| Formula | Symmetry | System | Theory | Remark | Result |
|---|---|---|---|---|---|
| GaAlP2 | R3m | - | PBE | without LO-TO splitting | ω$_{max}$(Γ) 426 cm^-1 |
| K$_{3}$TaNb$_{2}$O$_{9}$ | Amm2, no. 38 | +1.5% isotropic strain within the (100) plane | r2SCAN | - | lattice constant a 3.950 Å; lattice constant b 17.33 Å; c-axis lattice parameter 5.791 Å; ρ$_{calc}$ 5.263 g/cm3; ⟨d$_{NN}$⟩ 2.076 Å; d$_{min}$(K–first shell) 2.744 Å |